Crystal	Space group	System	Theory	Remark	Result
Pt₇Sb	Fm3̄m	-	r²SCAN	-	resistivity ρ at 300 K 57 micro-ohm cm
Mn2Ir	Cmcm	-	r²SCAN	-	F_vib(50 K) 33 meV per atom; F_vib(100 K) 30 meV per atom; F_vib(200 K) 13 meV per atom; F_vib(298 K) -15 meV per atom; F_vib(600 K) -142 meV per atom; F_vib(1000 K) -370 meV per atom
wurtzite BeTe	P63mc	at 300 K	r²SCAN	-	lattice component of thermal conductivity (κ_l) 60 W/(m·K); k_L (no isotope scattering) 120 W/(m·K); lattice thermal conductivity at a crystallite size of 100 nm 23 W/(m·K); phonon thermal diffusivity D_ph 40 mm²/s; volumetric heat capacity at constant volume 1.52 MJ/(m³ K); heat-capacity-weighted anharmonic phonon linewidth as a percentage of frequency 0.25
(H₃O)Al(H₅O₂)F₅·2H₂O	Pc	-	r2SCAN+rVV10 and r2SCAN	-	centre of the most intense infrared absorption band 1029 cm⁻¹; integrated intensity of the strongest infrared absorption band 3277 km/mol; total infrared intensity 30511 km/mol; largest ω_LO among the polar modes 3520 cm⁻¹
AlPSe₄	P4̄2c	-	r2SCAN+rVV10	-	calculated energy gap 1.8 eV
ZnBe₃Se₄	P4̄3m	-	HSE	-	ε_inf 5.68; refraction index 2.38; optical anisotropy Δn 0.000; R (below E_g) 0.167; optical polarizability 21.6 Å³ per formula unit
KZnAs	P6̄m2	-	r2SCAN+rVV10 and r2SCAN	signs depend on the cell's orientation	d22 coefficient -1.5 pC/N
Ag₂NiInF₇ weberite	-	-	r2SCAN+U	has imaginary modes; without LO-TO splitting	highest optical phonon frequency at Γ 541 cm⁻¹